Compound & Symmetry & System & Method & Lowest optical phonon at the zone centre (negative if imaginary) [cm⁻¹] \\
\hline
SnSi$_3$ (tin silicide) & R3m, No. 160 & - & r2SCAN meta-GGA & 83.59 \\
B2 MgAu & Pm-3m, No. 221 & +3.6% uniaxial strain along [001], other dimensions held & DFT (PBE) & 171.5 \\
ZrRuN$_2$ (zirconium ruthenium nitride) & R-3m, No. 166 & +2.4% shear strain between [0001] and [1-100] & DFT (PBEsol) & 124.1 \\
zinc tin trioxide & R3m, No. 160 & -1.2% biaxial strain in the (0001) plane & PET-MAD-S 1.6+D3(BJ) (machine-learned potential) & 127.5 \\
NbMoN$_2$ (niobium molybdenum nitride) & P-6m2, No. 187 & - & r2SCAN meta-GGA & 183.8 \\
copper monoxide & P4$_2$/mmc, No. 131 & +2% uniaxial strain along [110], other dimensions held & DFT (PBE) & 172.5 \\
Al8P3As5 & R3m & - & GFN1-xTB (tight binding) & 32.08 \\
AlB2-type tantalum diboride & P6/mmm, No. 191 & - & DFT (PBE) & 401.2 \\